{"compound": "orthorhombic BaNiO₂", "space_group": "Cmcm, no. 63", "system": "under biaxial strain of +2.4% in the (100) plane, other dimensions fixed", "method": "DFT (r2SCAN)", "remark": "doubtful: two programs disagree under PBEsol", "energy relative to the unstrained cell [meV/atom]": 10.47}
{"compound": "tetragonal LiHg₂InSe₂S₂", "space_group": "P-4, no. 81", "system": "(001)-plane biaxial strain: +1%", "method": "PET-OMAD-S (machine-learned potential)", "energy relative to the unstrained cell [meV/atom]": 0.647, "mean in-plane stress, positive in tension [GPa]": 0.403}
{"compound": "orthorhombic TlPbI₃ (thallium lead triiodide)", "space_group": "Cmcm, no. 63", "system": "(001)-plane biaxial strain: +1.2%", "method": "DFT (r2SCAN)", "energy relative to the unstrained cell [meV/atom]": 1.101, "mean in-plane stress, positive in tension [GPa]": 0.352}
{"compound": "trigonal Rh₃Zn₂Sb", "space_group": "P-3m1, no. 164", "system": "under uniaxial strain of -1.6% in the [11-20] direction", "method": "DFT (r2SCAN)", "remark": "doubtful: the k-mesh, or the interpolation on it, may be too coarse", "energy relative to the unstrained cell [meV/atom]": -1.163, "uniaxial stress, positive in tension [GPa]": 0.283}
{"compound": "tetragonal HfFeAl₅", "space_group": "P4/mmm, no. 123", "system": "(110)-plane biaxial strain: -2.4%", "method": "MACE-MPA-0 (machine-learned potential)", "energy relative to the unstrained cell [meV/atom]": 16.95, "mean in-plane stress, positive in tension [GPa]": -7.337}
{"compound": "corundum-type Mg₄Ta₂O₉", "system": "(11-20)-plane biaxial strain: +1%", "method": "DFT-PBEsol", "energy relative to the unstrained cell [meV/atom]": 1.715, "mean in-plane stress, positive in tension [GPa]": 2.808}
{"compound": "laitakarite (Bi₄Se₃)", "space_group": "R-3m, no. 166", "system": "(10-10)-plane biaxial strain: -2%", "method": "GFN1-xTB (tight binding)", "energy relative to the unstrained cell [meV/atom]": 5.557, "mean in-plane stress, positive in tension [GPa]": -1.579}
{"compound": "cubic TiRh₇", "space_group": "Fm-3m, no. 225", "system": "(110)-plane biaxial strain: -2%", "method": "DFT-PBEsol", "energy relative to the unstrained cell [meV/atom]": 21.18, "mean in-plane stress, positive in tension [GPa]": -12.89}
{"compound": "tetragonal Rh₈Ge", "space_group": "I4/mmm, no. 139", "system": "(110)-plane biaxial strain: -3%", "method": "DFT (r2SCAN)", "remark": "doubtful", "energy relative to the unstrained cell [meV/atom]": 23.08}
{"compound": "monoclinic LaAg₅Se₄", "space_group": "C2/m, no. 12", "system": "(100)-plane biaxial strain: +0.8%", "method": "DFT (r2SCAN)", "energy relative to the unstrained cell [meV/atom]": 0.493, "mean in-plane stress, positive in tension [GPa]": 0.421}
{"compound": "hexagonal Ba₂CuAgSb₂", "space_group": "P-6m2, no. 187", "system": "under uniaxial strain of -2% in the [11-20] direction", "method": "DFT (r2SCAN)", "energy relative to the unstrained cell [meV/atom]": 3.515, "uniaxial stress, positive in tension [GPa]": -1.795}
{"compound": "rhombohedral In₃GaAsSb₃", "space_group": "R3m, no. 160", "system": "(10-10)-plane biaxial strain: -1.6%", "method": "PET-OMat-S (machine-learned potential)", "energy relative to the unstrained cell [meV/atom]": 4.132, "mean in-plane stress, positive in tension [GPa]": -1.264}
{"compound": "CdAs2", "space_group": "I4122", "system": "+1% biaxial strain in the (110) plane", "method": "DFT (LDA)", "energy relative to the unstrained cell [meV/atom]": 1.650, "mean in-plane stress, positive in tension [GPa]": 1.118}
{"compound": "cubic antiperovskite Ca3GeO", "space_group": "Pm-3m", "system": "+3% biaxial strain in the (001) plane, other dimensions held", "method": "WC", "energy relative to the unstrained cell [meV/atom]": 16.42, "mean in-plane stress, positive in tension [GPa]": 4.065}
{"compound": "tetragonal TaRu", "space_group": "P4/mmm, no. 123", "system": "(100)-plane biaxial strain: -1%", "method": "MACE-MPA-0 (machine-learned potential)", "energy relative to the unstrained cell [meV/atom]": 2.845, "mean in-plane stress, positive in tension [GPa]": -2.698}
{"compound": "monoclinic Ag₂ZnSiSe₂Te₂", "space_group": "C2, no. 5", "system": "under uniaxial strain of -2% in the [100] direction", "method": "DFT (r2SCAN)", "energy relative to the unstrained cell [meV/atom]": 1.411, "uniaxial stress, positive in tension [GPa]": -0.811}
{"compound": "Ga4Al2PSb5", "space_group": "P3m1", "system": "+1.5% uniaxial strain along [1-100]", "method": "SevenNet-0 (machine-learned potential)", "energy relative to the unstrained cell [meV/atom]": 0.988, "uniaxial stress, positive in tension [GPa]": 0.742}
{"compound": "triclinic C₁₆H₄Cl₄N₄", "space_group": "P-1, no. 2", "system": "(010)-plane biaxial strain: -0.5%", "method": "rVV10", "energy relative to the unstrained cell [meV/atom]": 0.031, "mean in-plane stress, positive in tension [GPa]": -0.082}
{"compound": "rhombohedral NaBrF₂", "space_group": "R-3m, no. 166", "system": "under biaxial strain of -3.6% in the (0001) plane, other dimensions fixed", "method": "PET-OMat-S (machine-learned potential)", "energy relative to the unstrained cell [meV/atom]": 8.491, "mean in-plane stress, positive in tension [GPa]": -2.191}
{"compound": "orthorhombic N₂O (dinitrogen monoxide)", "space_group": "Pnma, no. 62", "system": "[001], [100] shear strain component = +3.38%", "method": "PET-MAD-S 1.6+D3(BJ) (machine-learned potential)", "energy relative to the unstrained cell [meV/atom]": 0.027, "shear stress [GPa]": 0.053}
{"compound": "orthorhombic TiMoGe", "space_group": "Pnma, no. 62", "system": "under uniaxial strain of +2% in the [010] direction", "method": "PET-OMat-S (machine-learned potential)", "energy relative to the unstrained cell [meV/atom]": 2.732, "uniaxial stress, positive in tension [GPa]": 2.696}
{"compound": "B2 CoFe", "space_group": "Pm-3m", "system": "+1.6% uniaxial strain along [001]", "method": "PET-OMat-S (machine-learned potential)", "energy relative to the unstrained cell [meV/atom]": 0.892, "uniaxial stress, positive in tension [GPa]": 1.641}
{"compound": "Au2AgIn2Sn", "space_group": "R3m", "system": "-3.6% biaxial strain in the (0001) plane, other dimensions held", "method": "DFT-PBEsol", "remark": "doubtful", "energy relative to the unstrained cell [meV/atom]": 36.83}
{"compound": "tetragonal YRh₂P₂", "space_group": "P4/nmm, no. 129", "system": "uniaxially strained by +2% along [001], zero transverse strain", "method": "DFT (r2SCAN)", "remark": "doubtful", "energy relative to the unstrained cell [meV/atom]": 4.934}
{"compound": "tetragonal WO₃ (tungstic oxide)", "space_group": "P-42₁m, no. 113", "system": "[110], [001] shear strain component = +3%", "method": "DFT-PBEsol", "energy relative to the unstrained cell [meV/atom]": 2.424, "shear stress [GPa]": 1.843}
{"compound": "tetragonal PuGa", "space_group": "I4/mmm, no. 139", "system": "under uniaxial strain of +0.75% in the [110] direction", "method": "SevenNet-0 (machine-learned potential)", "remark": "doubtful", "energy relative to the unstrained cell [meV/atom]": 0.360, "uniaxial stress, positive in tension [GPa]": 0.667}
{"compound": "Cs2AlGaC4O12", "space_group": "P-1", "system": "+2% uniaxial strain along [100], other dimensions held", "method": "PET-OMat-S (machine-learned potential)", "energy relative to the unstrained cell [meV/atom]": 2.357, "uniaxial stress, positive in tension [GPa]": 2.666}
{"compound": "Ga₄TeSeS₂", "system": "freestanding sheet, uniaxially strained by +1.5% along a shortest lattice vector", "method": "CHGNet 0.3.0 (machine-learned potential)", "energy relative to the unstrained cell [meV/atom]": 0.563, "uniaxial stress, positive in tension [N/m]": 0.361}
{"compound": "rhombohedral Hg₂Mg₃SSe₄", "space_group": "R3m, no. 160", "system": "under uniaxial strain of +0.8% in the [0001] direction", "method": "DFT-PBEsol", "energy relative to the unstrained cell [meV/atom]": 0.294, "uniaxial stress, positive in tension [GPa]": 0.463}
{"compound": "rhombohedral Mg₇Se₅Te₂", "space_group": "R3m, no. 160", "system": "under uniaxial strain of -1% in the [11-20] direction", "method": "PET-OMat-S (machine-learned potential)", "energy relative to the unstrained cell [meV/atom]": 0.364, "uniaxial stress, positive in tension [GPa]": -0.410}
{"compound": "orthorhombic CSi₅", "space_group": "C222, no. 21", "system": "(010)-plane biaxial strain: +4.5%", "method": "MS0", "energy relative to the unstrained cell [meV/atom]": 46.89, "mean in-plane stress, positive in tension [GPa]": 9.665}
{"compound": "cubic Ba₆SnO₈", "space_group": "Fm-3m, no. 225", "system": "(001)-plane biaxial strain: -1.5%", "method": "DFT-PBEsol", "remark": "doubtful: two programs disagree under PBEsol", "energy relative to the unstrained cell [meV/atom]": 4.974}